Calculated properties

Within r²SCAN+rVV10//rev-vdW-DF2, atomic N adsorbed on Al/Co-terminated CoAl(110) precovered with 4.4 N per nm² (0.91 nm² cell) (remark: the same calculation in rev-vdW-DF2 missed its lab check on clean surfaces; the program warned about an electronic state; the layer rearranges into a higher form than its reference, and a lower one may exist; the slab's lower magnetic state isn't used) is found to have a formation energy relative to NH<sub>3</sub>(g) and H<sub>2</sub>(g) of 0.81 eV and a change in adsorption energy relative to the clean surface (positive = weaker binding) of 0.78 eV.
Within rev-vdW-DF2, the Ni–cyclo[CCHCHCHCH] fragment on NiAl(100) with Al termination (remark: this method missed its lab check) is found to have a reaction energy of formation from solid nickel, gaseous CH<sub>4</sub> and gaseous H<sub>2</sub> of 4.14 eV.